| Compound | Case | Method | Remark | Transition level above valence band of monolayer WS2 (+1/-1) [eV] |
|---|---|---|---|---|
| an O vacancy with added N near the interface of amorphous HfO2 on monolayer WS2 | 1.1 Å into the amorphous HfO2 from interface 1 | TASK | one site in one model; the same calculation in HSE06 missed its lab check | 1.59 |